Calculated properties

r²SCAN predicts that YNiRu₂B in P4/mmm has a closest Ni–B contact distance of 1.98 Å, a closest Ru–B contact distance of 2.10 Å and a closest Y–Ru contact distance of 2.88 Å. r²SCAN predicts that Cr₂Fe₂₁B₆ in Fm3̄m has a closest Fe–B contact distance of 2.11 Å, a smallest iron–iron separation d_min of 2.37 Å and a closest Cr–Fe contact distance of 2.47 Å. r²SCAN predicts that Sc₂S in Pnma has a closest Sc–S contact distance of 2.59 Å. r²SCAN predicts that Pd₁₂AgBi₃ in P4/mmm has a closest Pd–Bi contact distance of 2.78 Å, a closest Pd–Ag contact distance of 2.81 Å and a smallest palladium–palladium separation d_min of 2.81 Å. r²SCAN+U gives NaFe₃(CO₃)₄ in R32 a closest C–O contact distance of 1.27 Å, a closest Fe–O contact distance of 2.03 Å and a closest Na–O contact distance of 2.43 Å. r²SCAN+U gives Cu₂Fe₃Sn(PO₄)₆ in P1 a closest P–O contact distance of 1.50 Å, a closest Fe–O contact distance of 1.89 Å, a closest Cu–O contact distance of 1.94 Å and a closest Sn–O contact distance of 1.98 Å. r²SCAN+rVV10 gives AgIO3 in Pbca a closest I–O contact distance of 1.83 Å and a closest Ag–O contact distance of 2.34 Å. r²SCAN predicts that PdBe₄Al in F4̄3m has a smallest beryllium–beryllium separation d_min of 2.18 Å, a closest Pd–Be contact distance of 2.56 Å and a closest Be–Al contact distance of 2.57 Å.